Calculated properties

- interstitial H in amorphous InGaZnO4 of low density (5.24 g/cm³), 168-atom sample no. 1, Fermi level at the conduction band minimum, against ½H2: HISS (remark: a learned potential made the glass; not checked against measurements) formation energy of the energetically most favourable site, charge +1 -0.01 eV, lowest formation energy over sites at charge -1, considering only hydride configurations at -1 -0.41 eV, formation energy at the energetically preferred site for a hydroxyl beside a pair of trapped electrons, net charge -1 -1.05 eV